DFT results

Task: estimate the r2SCAN result for In8Sb (I4/mmm).
Answer: nearest-neighbour In–In distance 3.11 angstrom and nearest-neighbour In–Sb distance 3.14 angstrom

Task: estimate the r²SCAN+rVV10 result for LiInGaCl5 (C2/c).
Answer: nearest-neighbour Ga–Cl distance 2.18 angstrom, nearest-neighbour Li–Cl distance 2.32 angstrom and nearest-neighbour In–Cl distance 2.79 angstrom

Q: What does r2SCAN give for Rh3Pt3Sn2 (Pmmm)?
A: The nearest-neighbour Rh–Sn distance is 2.76 angstrom, the nearest-neighbour Rh–Pt distance is 2.78 angstrom and the nearest-neighbour Pt–Pt distance is 2.80 angstrom.

Task: estimate the r2SCAN result for Hf2RhPt9 (P4/mmm).
Answer: nearest-neighbour Hf–Pt distance 2.78 angstrom, nearest-neighbour Pt–Pt distance 2.81 angstrom and nearest-neighbour Rh–Pt distance 2.81 angstrom

Q: What does r2SCAN give for SrAg2Al (Pnma)?
A: The nearest-neighbour Ag–Al distance is 2.69 angstrom and the nearest-neighbour Sr–Ag distance is 3.20 angstrom.

Task: estimate the r2SCAN result for V6ReOs (P4/mmm).
Answer: nearest-neighbour V–Os distance 2.59 angstrom, nearest-neighbour V–Re distance 2.59 angstrom and nearest-neighbour V–V distance 2.59 angstrom

Task: estimate the r2SCAN result for Y3Cu (Pnma).
Answer: nearest-neighbour Y–Cu distance 2.83 angstrom

Q: What does r2SCAN give for DyZn5 (P6/mmm)?
A: The nearest-neighbour Zn–Zn distance is 2.56 angstrom and the nearest-neighbour Dy–Zn distance is 3.04 angstrom.

Q: What does r²SCAN+U give for Bi2FePd3O8 (P-1)?
A: The nearest-neighbour Pd–O distance is 1.97 angstrom, the nearest-neighbour Fe–O distance is 1.99 angstrom and the nearest-neighbour Bi–O distance is 2.26 angstrom.

Q: What does r2SCAN give for Lu2W3O12 (C2/c)?
A: The nearest-neighbour W–O distance is 1.75 angstrom and the nearest-neighbour Lu–O distance is 2.25 angstrom.

Task: estimate the r²SCAN+rVV10 result for CsLiSnCl4 (P21/m).
Answer: nearest-neighbour Li–Cl distance 2.23 angstrom, nearest-neighbour Sn–Cl distance 2.55 angstrom and nearest-neighbour Cs–Cl distance 3.43 angstrom

Q: What does r²SCAN+rVV10 give for Na2HfTe3 (C2/m)?
A: The nearest-neighbour Hf–Te distance is 2.89 angstrom and the nearest-neighbour Na–Te distance is 3.07 angstrom.